DFT results

Formula, Symmetry, Functional, ΔH_mix relative to ZnSe (P6222) and CdSe (P6222) [meV per atom]
orthorhombic Zn2CdSe3, No. 24, Stillinger-Weber (force field), 15.70